{"formula": "MnGa", "sg": "Cmcm", "case": "+1.2% shear strain between [100] and [010]", "xc": "r2SCAN", "lowest optical phonon at the zone centre (negative if imaginary) [cm⁻¹]": 78.80}
{"formula": "D019 Fe3Ga", "sg": "P63/mmc", "case": "+1.6% biaxial strain in the (10-10) plane", "xc": "PET-OMat-S (machine-learned potential)", "lowest optical phonon at the zone centre (negative if imaginary) [cm⁻¹]": 112.2}